According to r²SCAN, Be2Zn (Fd-3m) has a formation enthalpy of 0.04 eV/atom.
At the r2SCAN+D3(BJ) level, trigonal zinc aluminum tin oxide (ZnAl<sub>2</sub>SnO<sub>6</sub>) (P-3m1) shows a formation enthalpy of -2.35 eV/atom.
According to GGA-PBEsol, Cd2HgMgSSe3 (Pm) has a formation enthalpy of -0.66 eV/atom.
At the r²SCAN level, monoclinic calcium zinc oxide (Ca<sub>3</sub>ZnO<sub>4</sub>) (Pm) shows a formation enthalpy of -2.68 eV/atom.
At the DFT-LDA level, orthorhombic Al<sub>5</sub>N<sub>3</sub>O<sub>3</sub> (Pmm2) shows a formation enthalpy of -2.39 eV/atom.
According to r²SCAN, tetragonal ordered CaCdSi<sub>0.75</sub>Ge<sub>0.25</sub> (I4mm) has a formation enthalpy of -0.41 eV/atom.
At the HSE06+D3(BJ) level, monoclinic ordered SbSe<sub>1.5</sub>S<sub>0.5</sub> (Cm) shows a formation enthalpy of -0.25 eV/atom.
At the GGA-PBEsol level, rhombohedral Bi<sub>4</sub>Ga<sub>2</sub>In<sub>5</sub>P<sub>3</sub> (R3m) shows a formation enthalpy of 0.06 eV/atom.
According to rSCAN, cubic Sc-Ag-Cd compound ScAgCd<sub>2</sub> (Fm-3m) has a formation enthalpy of -0.22 eV/atom.
According to DFT-LDA, orthorhombic BiFS (Pnma) has a formation enthalpy of -1.34 eV/atom.
According to SevenNet-l3i5 (machine-learned potential), tetragonal FK<sub>3</sub>O<sub>4</sub> (I4/mmm) has a formation enthalpy of -1.34 eV/atom.
According to BEEF-vdW, monoclinic indium aluminum sulfide (InAlS<sub>3</sub>) (C2/m) has a formation enthalpy of -0.81 eV/atom.
According to GGA-PBEsol, Cd2Hg2SeTe3 (Pmm2) has a formation enthalpy of -0.28 eV/atom.
According to HSE, orthorhombic ordered Mg<sub>0.5</sub>Cd<sub>0.5</sub>O (Pmmn) (remark: doubtful: it includes the strain energy of another functional's geometry) has a formation enthalpy of -1.88 eV/atom.
At the MACE-MPA-0 (machine-learned potential) level, trigonal ordered Ge<sub>0.5</sub>Si<sub>2.5</sub>C (P3m1) shows a formation enthalpy of 0.29 eV/atom.
According to vdW-DF2, monoclinic ordered LiZnAs<sub>0.75</sub>P<sub>0.25</sub> (Cm) has a formation enthalpy of -0.52 eV/atom.
At the GGA-PBEsol level, BiInSb2Se6 (Imm2) shows a formation enthalpy of -0.17 eV/atom.
According to DFT-LDA, hexagonal Pt-Au-Ag compound PtAuAg<sub>2</sub> (P-6m2) has a formation enthalpy of -0.04 eV/atom.
At the vdW-DF3-opt1 level, trigonal Al<sub>2</sub>NP (P3m1) shows a formation enthalpy of -0.80 eV/atom.
According to BLYP, rhombohedral yttrium gallium selenide (Y<sub>2</sub>Ga<sub>2</sub>Se) (R-3m) (remark: doubtful: it includes the strain energy of another functional's geometry) has a formation enthalpy of -1.12 eV/atom.
According to r2SCAN+SOC, hexagonal iridium monoboride (P6<sub>3</sub>/mmc) has a formation enthalpy of -0.19 eV/atom.
At the optB88-vdW level, TaNbB4 (Pmmm) (1 + 1 superlattice) (remark: doubtful: it includes the strain energy of another functional's geometry) shows a formation enthalpy of -0.65 eV/atom.
According to PET-MAD-S 1.6 (machine-learned potential), Sr2Ag4AlPbGe2 (C2) has a formation enthalpy of -0.33 eV/atom.
According to rev-vdW-DF2, monoclinic Br<sub>2</sub>PtSe (P2<sub>1</sub>/m) has a formation enthalpy of -0.43 eV/atom.
At the SevenNet-l3i5 (machine-learned potential) level, monoclinic ordered In<sub>0.25</sub>Ga<sub>0.75</sub>P<sub>0.5</sub>Sb<sub>0.5</sub> (Pm) shows a formation enthalpy of -0.19 eV/atom.
At the HSE level, Al2PtPd (P4/mmm) shows a formation enthalpy of -1.08 eV/atom.
According to PET-OMAD-S (machine-learned potential), rhombohedral indium gallium aluminum arsenide (InGa<sub>3</sub>Al<sub>3</sub>As<sub>7</sub>) (R3m) has a formation enthalpy of -0.33 eV/atom.
At the r2SCAN+rVV10 level, cubic Mg-Sc-Co compound MgScCo<sub>4</sub> (F-43m) shows a formation enthalpy of -0.17 eV/atom.
According to HSE, monoclinic ordered Sc<sub>3</sub>Pt<sub>2</sub>Al<sub>0.5</sub>Ga<sub>0.5</sub> (C2/m) has a formation enthalpy of -1.17 eV/atom.
At the PET-OMat-S (machine-learned potential) level, tetragonal iron cobalt germanide (Fe<sub>3</sub>Co<sub>4</sub>Ge) (P4/mmm) shows a formation enthalpy of -0.11 eV/atom.
At the r2SCAN-L level, trigonal Ba-Mg-Pd-In compound BaMgPd<sub>2</sub>In<sub>2</sub> (P-3m1) shows a formation enthalpy of -0.59 eV/atom.
According to PET-OMat-S (machine-learned potential), tetragonal Co-Ni-In compound CoNiIn<sub>2</sub> (P4/mmm) has a formation enthalpy of 0.02 eV/atom.